{"compound": "tetragonal MoGeO4", "space_group": "P-421m, tetragonal", "method": "vdW-DF-cx", "computed band gap [eV]": 0.00}
{"compound": "tetragonal V5Se4", "space_group": "I4/m, tetragonal", "system": "ε_[100] = +1.5%, uniaxial", "method": "DFT-PBEsol", "volume per atom [Å³/atom]": 15.5}
{"compound": "trigonal LaTiPt2Ge2", "space_group": "P-3m1, trigonal", "system": "lattice parameters set to LaTiNi2Ge2 values", "method": "DFT-r2SCAN", "average nearest-neighbor distance [Å]": 2.558, "⟨d⟩ from the Pt site to its 7 NNs [Å]": 2.581}
{"compound": "Mg2Cd4Se2S3Te", "space_group": "Cm", "system": "+5.4% shear strain between [100] and [010]", "method": "GW (G₀W₀@r2SCAN)", "computed E_g (direct) [eV]": 2.143}
{"compound": "rhombohedral MnRuIrGa", "space_group": "R3m, rhombohedral", "method": "SevenNet-l3i5 (machine-learned potential)", "volume per atom [Å³/atom]": 13.9}
{"compound": "monoclinic WNb3S7Te", "space_group": "Pm, monoclinic", "system": "(001) in-plane biaxial strain of +1.2%", "method": "r2SCAN+rVV10", "electronic density of states near the Fermi level (within about 0.4 eV) [states/eV per atom]": 0.534, "energy relative to the unstrained structure [meV/atom]": 4.075, "mean in-plane normal stress in the tension-positive convention [GPa]": 2.805}
{"compound": "B2 ruthenium aluminide", "space_group": "Pm-3m, cubic", "system": "under +1.5% shear between [001] and [110]", "method": "DFT-r2SCAN", "average nearest-neighbor distance [Å]": 2.564, "min. Ru–1NN distance [Å]": 2.564, "maximum distance from Ru to its first-shell neighbors [Å]": 2.601}
{"compound": "SnSc6Te10", "space_group": "R-3m", "method": "HSE06+D3", "computed band gap [eV]": 0.64}
{"compound": "MgCdRh8Zn4Si2", "space_group": "I4/mmm", "system": "+4.5% shear strain between [001] and [100]", "method": "DFT-HSE06", "electronic density of states near the Fermi level (within about 0.4 eV) [states/eV per atom]": 0.251, "energy relative to the unstrained structure [meV/atom]": 8.820, "shear stress [GPa]": 4.530}
{"compound": "monoclinic VPtS2Se2", "space_group": "Pm, monoclinic", "method": "rVV10+SOC", "electronic density of states near the Fermi level (within about 0.2 eV) [states/eV per atom]": 0.328, "largest local magnetic moment (spin contribution) [μ_B]": 1.064, "largest orbital moment magnitude on any atom [μ_B]": 0.011}
{"compound": "Sr2Ni6Sn", "space_group": "C2/m", "system": "-1% uniaxial strain along [100]", "method": "DFT-PBEsol", "electronic density of states near the Fermi level (within about 0.2 eV) [states/eV per atom]": 0.859, "energy relative to the unstrained structure [meV/atom]": 0.335, "uniaxial tensile stress (negative in compression) [GPa]": -0.751}
{"compound": "cubic Ni7Sb", "space_group": "Fm-3m, cubic", "method": "DFT-PBEsol", "magnetic moment per atom [μB/atom]": 0.21}
{"compound": "Ba2TiSTe2Se", "space_group": "Immm", "method": "MS-PBEl", "heat of formation [eV per atom]": -1.60}
{"compound": "hexagonal LuIn2", "space_group": "P6/mmm, hexagonal", "method": "DFT-PBEsol", "mass per unit volume [g/cm^3]": 9.553, "average nearest-neighbor distance [Å]": 3.009, "lattice constant a [Å]": 4.966, "cell length c [Å]": 3.292, "⟨d⟩ from the Lu site to its 14 NNs [Å]": 3.304}
{"compound": "Ag3SF2", "space_group": "Immm", "method": "DFT-PBEsol", "volume per atom [Å³/atom]": 15.5}
{"compound": "tetragonal BaAuRhP2", "space_group": "I-4m2, tetragonal", "method": "DFT-HSE06", "computed band gap [eV]": 0.00}